Computed values

orthorhombic NbMoTiVSi4 [Pmm2, no. 25] (-1.2% biaxial strain in the (010) plane) was studied in PET-MAD-S 1.6 (machine-learned potential), where its energy difference ΔE with respect to the unstrained lattice equals 1.934 meV atom⁻¹ and its half-trace of the in-plane stress tensor (compression negative) equals -2.177 GPa.
Within SevenNet-l3i5 (machine-learned potential), trigonal Ti3Nb3Al2C4 [P-3m1, no. 164] (+1.5% biaxial strain in the (10-10) plane) is found to have an energy difference ΔE with respect to the unstrained lattice of 5.941 meV atom⁻¹ and a half-trace of the in-plane stress tensor (compression negative) of 4.735 GPa.
LiSbS2 [C2/c] (+1.6% uniaxial strain along [010]) was studied in DFT (PBEsol), where its energy difference ΔE with respect to the unstrained lattice equals 0.780 meV atom⁻¹ and its uniaxial stress (tension positive) equals 0.933 GPa.
monoclinic HfZr4NbN6 [Cm, no. 8] (+3% biaxial strain in the (001) plane) was studied in PET-MAD-S 1.6 (machine-learned potential), where its energy difference ΔE with respect to the unstrained lattice equals 29.09 meV atom⁻¹ and its half-trace of the in-plane stress tensor (compression negative) equals 12.49 GPa.
Within GFN1-xTB (tight binding), CuPt-ordered Ga2PAs [R3m] (-2% uniaxial strain along [11-20]) is found to have an energy difference ΔE with respect to the unstrained lattice of 2.750 meV atom⁻¹ and a uniaxial stress (tension positive) of -1.948 GPa.
Within PET-OMat-S (machine-learned potential), post-perovskite calcium iridate (-1% biaxial strain in the (001) plane) is found to have an energy difference ΔE with respect to the unstrained lattice of 2.488 meV atom⁻¹ and a half-trace of the in-plane stress tensor (compression negative) of -3.491 GPa.
cubic bismuth(III) chloride [Pm-3m, no. 221] (+2% biaxial strain in the (001) plane) was studied in DFT (PBEsol), where its energy difference ΔE with respect to the unstrained lattice equals 8.928 meV atom⁻¹ and its half-trace of the in-plane stress tensor (compression negative) equals 1.758 GPa.
Within DFT (PBE), B1 lithium chloride (+2% biaxial strain in the (001) plane, other dimensions held) is found to have an energy difference ΔE with respect to the unstrained lattice of 2.946 meV atom⁻¹ and a half-trace of the in-plane stress tensor (compression negative) of 1.303 GPa.
HfZrO4 [P-4m2] (+4.5% biaxial strain in the (001) plane) was studied in revPBE, where its energy difference ΔE with respect to the unstrained lattice equals 70.21 meV atom⁻¹ and its half-trace of the in-plane stress tensor (compression negative) equals 20.12 GPa.
orthorhombic Ta5NbN6 [Imm2, no. 44] (+0.8% biaxial strain in the (001) plane) was studied in PET-OMat-S (machine-learned potential), where its energy difference ΔE with respect to the unstrained lattice equals 2.728 meV atom⁻¹ and its half-trace of the in-plane stress tensor (compression negative) equals 4.669 GPa.
calcite-type scandium orthoborate [R-3c, no. 167] (+3.6% shear strain between [0001] and [1-100]) was studied in PET-OMat-S (machine-learned potential), where its energy difference ΔE with respect to the unstrained lattice equals 2.791 meV atom⁻¹ and its stress in shear equals 2.476 GPa.
tetragonal ordered Zn0.5Hg0.5I2 [P-4m2, no. 115] (-0.8% uniaxial strain along [100]) was studied in SevenNet-0+D3(BJ) (machine-learned potential), where its energy difference ΔE with respect to the unstrained lattice equals 0.193 meV atom⁻¹ and its uniaxial stress (tension positive) equals -0.204 GPa.
Within r2SCAN meta-GGA, orthorhombic La2WO6 [P2_12_12_1, no. 19] (-1% uniaxial strain along [010]) is found to have an energy difference ΔE with respect to the unstrained lattice of 0.639 meV atom⁻¹ and a uniaxial stress (tension positive) of -1.248 GPa.
Within PET-MAD-S 1.6+D3(BJ) (machine-learned potential), monoclinic Ta3NbAs3P [C2, no. 5] (+1.6% biaxial strain in the (001) plane) is found to have an energy difference ΔE with respect to the unstrained lattice of 9.869 meV atom⁻¹ and a half-trace of the in-plane stress tensor (compression negative) of 5.751 GPa.
ScTaCl8 [P2] (+2.25% shear strain between [010] and [100]) was studied in PBE+D3(BJ), where its energy difference ΔE with respect to the unstrained lattice equals 0.426 meV atom⁻¹ and its stress in shear equals 0.228 GPa.
Within SevenNet-0+D3(BJ) (machine-learned potential), Ga3Al3N2P4 [Cm] (+1.6% biaxial strain in the (010) plane) is found to have an energy difference ΔE with respect to the unstrained lattice of 3.662 meV atom⁻¹ and a half-trace of the in-plane stress tensor (compression negative) of 2.124 GPa.